Computed values

When AlInO3 (R3c) (-0.8% biaxial strain in the (0001) plane) is calculated with AM05, the m_e* is 0.29 m0.

We ran LAK on K3MoF6 (Fm-3m) and found that its m_e* is 0.56 m0.

We ran SCAN on the lutetium indium nitride Lu2InN3 (Immm, orthorhombic) and found that its m_e* is 0.39 m0.

We ran AM05 on ordered Cd0.25Hg0.25Zn0.5S (Cm, monoclinic) and found that its m_e* is 0.12 m0.

When the thallium lead bromide TlPbBr3 (Pm-3m, cubic) is calculated with PBEsol (remark: doubtful), the m_e* is 0.18 m0.

We ran r2SCAN on ordered Mg0.25Cd0.25Zn0.5S (Amm2, orthorhombic) ((010) plane strained biaxially by +1.2%) and found that its m_e* is 0.20 m0.

When the scandium aluminum nitride ScAl5N6 (P3m1, trigonal) is calculated with LDA, the m_e* is 0.96 m0.

When Sr2HfTiO6 (Pmm2) (+1.5% biaxial strain in the (001) plane) is calculated with r2SCAN (remark: doubtful), the m_e* is 1.17 m0.

We ran rev-vdW-DF2 on the yttrium gallium aluminum nitride YGaAl4N6 (Cm, monoclinic) ((001) plane strained biaxially by +0.5%) and found that its m_e* is 0.30 m0.

When GaAlSb2 (Cm) (-0.8% uniaxial strain along [001]) is calculated with r2SCAN+rVV10, the m_e* is 0.12 m0.

When ordered W0.75Mo0.25Se2 (P-6m2, hexagonal) is calculated with LDA, the m_e* is 0.53 m0.

We ran PBEsol+U on HfO2 (P42/mnm) (on the lattice of TiO2) and found that its m_e* is 0.56 m0.

We ran PBE+D3(BJ) on the calcium strontium tin fluoride Ca2SrSnF8 (P4mm, tetragonal) and found that its m_e* is 1.29 m0.

We ran WC on Mg6ZnO7 (R-3m) and found that its m_e* is 0.39 m0.

We ran r2SCAN+D4 on the beryllium cadmium zinc telluride BeCd4Zn3Te8 (Pm, monoclinic) and found that its m_e* is 0.14 m0.

When Ruddlesden–Popper Sr3Ti2O7 (under uniaxial strain of -2.4% in the [110] direction) is calculated with LAK, the m_e* is 0.68 m0.

We ran PBEsol on Li2TaNbO6 (Amm2) (+4.5% biaxial strain in the (100) plane) (remark: doubtful) and found that its m_e* is 2.90 m0.

We ran LDA on alpha-Si3N4 (P31c) and found that its m_e* is 0.69 m0. In the lab, Si3N4 (amorphous) shows an electron mass of 0.5 m_e (film, approximate value).

We ran PBE on CaMnF2I2 (R-3m, rhombohedral) (remark: doubtful) and found that its m_e* is 2.73 m0.

We ran PBE+D3 on Cu2GaAlO4 (P2/m) (at 7.5 GPa) and found that its m_e* is 0.55 m0.

When ordered Hf0.5Zr0.5Cl4 (P-1, triclinic) is calculated with PBE+D3(BJ) (remark: doubtful), the m_e* is 4.90 m0.

When tetragonal lead(II) titanate (P4mm, tetragonal) (+2% (110) biaxial strain, out-of-plane dimension fixed) is calculated with optB88-vdW (remark: doubtful), the m_e* is 0.93 m0.

We ran r2SCAN on Cs4Au6S5 (P31m) (at 2 GPa) and found that its m_e* is 0.63 m0.

When In3Al2GaP3As3 (Cm, monoclinic) (under uniaxial strain of -3% in the [001] direction) is calculated with PBEsol, the m_e* is 0.08 m0.